[DFT (r2SCAN)] orthorhombic Y6O [Pnma]: modulus of elasticity in shear = 29.0 GPa, Young's modulus E = 73.3 GPa, negative ratio of transverse to axial strain = 0.27, calculated density = 4.67 g/cm3, bulk modulus B = 52.3 GPa, universal elastic anisotropy index = 0.24
[DFT (r2SCAN)] hexagonal Zr5CoPb3 [P63/mcm]: modulus of elasticity in shear = 57.7 GPa, Young's modulus E = 146 GPa, negative ratio of transverse to axial strain = 0.27, calculated density = 9.59 g/cm3, bulk modulus B = 106 GPa, universal elastic anisotropy index = 0.06
[DFT (r2SCAN)] ScAu2Al [Fm-3m]: modulus of elasticity in shear = 22.4 GPa, Young's modulus E = 63.5 GPa, negative ratio of transverse to axial strain = 0.42, calculated density = 11 g/cm3, bulk modulus B = 129 GPa, universal elastic anisotropy index = 0.51
[DFT (r2SCAN)] HfSnO4 [I41md]: modulus of elasticity in shear = 101 GPa, Young's modulus E = 262 GPa, negative ratio of transverse to axial strain = 0.30, calculated density = 8.09 g/cm3, bulk modulus B = 213 GPa, universal elastic anisotropy index = 1.6
[DFT (r2SCAN)] tetragonal NbPd9Au2 [P4/mmm]: modulus of elasticity in shear = 55.3 GPa, Young's modulus E = 151 GPa, negative ratio of transverse to axial strain = 0.36, calculated density = 12.9 g/cm3, bulk modulus B = 184 GPa, universal elastic anisotropy index = 1.3
[r²SCAN+U] MnFeO4 [P2/c]: modulus of elasticity in shear = 94.5 GPa, Young's modulus E = 246 GPa, negative ratio of transverse to axial strain = 0.30, calculated density = 5.08 g/cm3, bulk modulus B = 202 GPa, universal elastic anisotropy index = 0.38
[DFT (r2SCAN)] Ca2Ir3PtGa4 [P-4m2]: modulus of elasticity in shear = 35.4 GPa, Young's modulus E = 97.5 GPa, negative ratio of transverse to axial strain = 0.38, calculated density = 10.3 g/cm3, bulk modulus B = 130 GPa, universal elastic anisotropy index = 0.25
[DFT (r2SCAN)] SrMg5Zn2 [Immm]: modulus of elasticity in shear = 21.7 GPa, Young's modulus E = 54.9 GPa, negative ratio of transverse to axial strain = 0.26, calculated density = 2.97 g/cm3, bulk modulus B = 37.9 GPa, universal elastic anisotropy index = 1.9
[DFT (r2SCAN)] monoclinic Na2Tl2B10O17 [C2/c]: modulus of elasticity in shear = 21.9 GPa, Young's modulus E = 50.6 GPa, negative ratio of transverse to axial strain = 0.16, calculated density = 3.73 g/cm3, bulk modulus B = 18.6 GPa, universal elastic anisotropy index = 5.7
[DFT (r2SCAN)] tetragonal Y2Cu3Ga5 [P-4m2]: modulus of elasticity in shear = 44.3 GPa, Young's modulus E = 115 GPa, negative ratio of transverse to axial strain = 0.30, calculated density = 6.91 g/cm3, bulk modulus B = 98.0 GPa, universal elastic anisotropy index = 0.15
[r²SCAN+U] CuMnF6 [R-3]: modulus of elasticity in shear = 29.4 GPa, Young's modulus E = 70.9 GPa, negative ratio of transverse to axial strain = 0.21, calculated density = 4.19 g/cm3, bulk modulus B = 35.5 GPa, universal elastic anisotropy index = 1.2
[r²SCAN+rVV10] hexagonal YFe [P63/mmc]: modulus of elasticity in shear = 24.7 GPa, Young's modulus E = 65.2 GPa, negative ratio of transverse to axial strain = 0.32, calculated density = 5.24 g/cm3, bulk modulus B = 58.3 GPa, universal elastic anisotropy index = 0.95
[DFT (r2SCAN)] La4AgAl [P4/mmm]: modulus of elasticity in shear = 20.5 GPa, Young's modulus E = 51.7 GPa, negative ratio of transverse to axial strain = 0.26, calculated density = 6.07 g/cm3, bulk modulus B = 35.3 GPa, universal elastic anisotropy index = 1.1
[DFT (r2SCAN)] tetragonal La2MnRh3As4 [P-4m2]: modulus of elasticity in shear = 41.9 GPa, Young's modulus E = 113 GPa, negative ratio of transverse to axial strain = 0.35, calculated density = 8.23 g/cm3, bulk modulus B = 121 GPa, universal elastic anisotropy index = 0.20
[DFT (r2SCAN)] monoclinic Y4Co2InGe4 [C2/m]: modulus of elasticity in shear = 63.7 GPa, Young's modulus E = 155 GPa, negative ratio of transverse to axial strain = 0.22, calculated density = 6.67 g/cm3, bulk modulus B = 92.2 GPa, universal elastic anisotropy index = 0.34
[DFT (r2SCAN)] orthorhombic ScMg5Ga6 [Immm]: modulus of elasticity in shear = 31.5 GPa, Young's modulus E = 80.5 GPa, negative ratio of transverse to axial strain = 0.28, calculated density = 4.41 g/cm3, bulk modulus B = 59.9 GPa, universal elastic anisotropy index = 0.32
[r²SCAN+rVV10] orthorhombic KGd2CuSe4 [Cmcm]: modulus of elasticity in shear = 27.8 GPa, Young's modulus E = 70.3 GPa, negative ratio of transverse to axial strain = 0.27, calculated density = 5.92 g/cm3, bulk modulus B = 49.8 GPa, universal elastic anisotropy index = 0.48
[r²SCAN+rVV10] orthorhombic Sr2ZnBiAs [Cmc21]: modulus of elasticity in shear = 26.6 GPa, Young's modulus E = 64.8 GPa, negative ratio of transverse to axial strain = 0.22, calculated density = 5.71 g/cm3, bulk modulus B = 36.9 GPa, universal elastic anisotropy index = 0.23
[DFT (r2SCAN)] rhombohedral Ni4AlSi3 [R3]: modulus of elasticity in shear = 75.9 GPa, Young's modulus E = 202 GPa, negative ratio of transverse to axial strain = 0.33, calculated density = 6.39 g/cm3, bulk modulus B = 199 GPa, universal elastic anisotropy index = 0.07
[DFT (r2SCAN)] Ag2Bi [Fd-3m]: modulus of elasticity in shear = 21.1 GPa, Young's modulus E = 58.3 GPa, negative ratio of transverse to axial strain = 0.38, calculated density = 10.8 g/cm3, bulk modulus B = 80.5 GPa, universal elastic anisotropy index = 0.18
[DFT (r2SCAN)] monoclinic Rb2GeB4O9 [P21]: modulus of elasticity in shear = 21.2 GPa, Young's modulus E = 54.0 GPa, negative ratio of transverse to axial strain = 0.27, calculated density = 3.28 g/cm3, bulk modulus B = 39.1 GPa, universal elastic anisotropy index = 1.6
[DFT (r2SCAN)] monoclinic HfVO4F [C2/m]: modulus of elasticity in shear = 41.4 GPa, Young's modulus E = 113 GPa, negative ratio of transverse to axial strain = 0.36, calculated density = 5.58 g/cm3, bulk modulus B = 133 GPa, universal elastic anisotropy index = 4.2
[r²SCAN+rVV10] orthorhombic As2S5 [Fdd2]: modulus of elasticity in shear = 7.0 GPa, Young's modulus E = 17.3 GPa, negative ratio of transverse to axial strain = 0.24, calculated density = 2.67 g/cm3, bulk modulus B = 9.5 GPa, universal elastic anisotropy index = 5.5
[DFT (r2SCAN)] orthorhombic LaYS3 [Pnma]: modulus of elasticity in shear = 37.2 GPa, Young's modulus E = 96.7 GPa, negative ratio of transverse to axial strain = 0.30, calculated density = 4.58 g/cm3, bulk modulus B = 79.0 GPa, universal elastic anisotropy index = 0.61